Calculated properties

formula, symmetry, case, functional, remark, result
FeCrVSi, F-43m, "(110) surface plane, 6.0 Å thick film", r²SCAN, doubtful, WF 4.50 eV
Sc4Pb2BaO9, R-3m, -, r²SCAN, -, hole effective mass (harmonic mean over directions) 1.673 m_0
EuLi2GeS4, I-42m, "(100) surface plane, 6.5 Å thick film", HSE06, doubtful: it includes the strain energy of another functional's geometry, γ_surf 0.37 J/m^2
Al7GeC4O4, Cm, close pair, PBEsol, doubtful, pairwise interaction energy ΔE_int (positive = repulsive) -0.649 eV
Al4Ga2InN7, R3m, "C-for-N substitution (site 5 of 7), 1-in-21 replacement", DD-PBE0, doubtful, computed max. energy gap near E_F 1.394 eV; net spin magnetisation per cell 0.000 Bohr magnetons; largest local magnetic moment (spin contribution) 0.000 Bohr magnetons
Zn2Ni3Mn, P-3m1, -, r²SCAN, -, formation energy from the elements -0.26 eV/atom
Ga2ZnMgSr, I-4m2, -, PBEsol, -, "near-Fermi-level density of states (DOS, window half-width ≈ 0.4 eV) 0.417 states/eV per atom"
SnAuNiSb, P3m1, -, MACE-MPA-0 (machine-learned potential), -, formation energy from the elements -0.21 eV/atom